| crystal | space group | case | theory | remark | result |
|---|---|---|---|---|---|
| Hf2GeS4Se2 | Cm | -1.5% uniaxial strain along [010] | r²SCAN+D3(BJ) | doubtful: two programs disagree under rVV10 | longest S bond length in the first coordination shell 2.560 Å |
| AgSO4 (silver(II) sulfate) | P-1 | - | r²SCAN | - | longest S bond length in the first coordination shell 1.492 Å |
| ordered AgAlS0.5Se1.5 | C2 | +3.6% uniaxial strain along [100] | r²SCAN | - | longest S bond length in the first coordination shell 2.549 Å; average lateral strain -1.314 % |
| FeCr2S4 | C2/m | -2.4% biaxial strain in the (001) plane | r²SCAN | - | longest S bond length in the first coordination shell 2.413 Å; (001) out-of-plane strain 0.979 % |
| ordered Hf0.2Ti0.8S2 | C2/m | +1.6% biaxial strain in the (001) plane | r²SCAN+rVV10 | - | longest S bond length in the first coordination shell 2.526 Å; (001) out-of-plane strain -0.949 % |
| ordered SnS0.4Te0.6 | Cm | -1% biaxial strain in the (001) plane | GGA-PBEsol | - | longest S bond length in the first coordination shell 2.904 Å; (001) out-of-plane strain 1.096 % |
| Sb4O2S2TeSe | Cm | +2% uniaxial strain along [010] | r²SCAN+D3(BJ) | - | longest S bond length in the first coordination shell 2.433 Å; average lateral strain -0.364 % |
| ordered Cu2Sn0.5Ge0.5S3 | Cm | +1% biaxial strain in the (100) plane | GGA-PBEsol | - | longest S bond length in the first coordination shell 2.535 Å; (100) out-of-plane strain -0.744 % |
| HfSr2S4 | Pbam | -1% uniaxial strain along [010] | r²SCAN | - | longest S bond length in the first coordination shell 2.640 Å; average lateral strain 0.311 % |
| Ag2BaGeSSe3 | P1 | +2% uniaxial strain along [100] | HSE | - | longest S bond length in the first coordination shell 2.862 Å; average lateral strain -0.480 % |
| Y2S2Se | Immm | - | r²SCAN | - | longest S bond length in the first coordination shell 2.727 Å |
| SiSSe | Ima2 | at 6 GPa | HSE06+D3 | - | longest S bond length in the first coordination shell 2.114 Å; ΔV/V0 -25.18 % |